Calculated properties

ordered BaHg0.5Cd0.5O2 (P4/mmm) | PBE+D3(BJ) | computed E_gap: 0.0 eV
hexagonal magnesium diboride | PET-OMAD-S (machine-learned potential) (remark: without LO-TO splitting) | highest-frequency Γ mode without LO–TO splitting: 743 cm-1
KTe2Se6 (R-3m) | DFT-r2SCAN | V/N: 35 Å³/atom
ordered In1.5Ga1.5N2Sb (Cm), (100) plane strained biaxially by +3% | MACE-MPA-0 (machine-learned potential) | V/N: 19 Å³/atom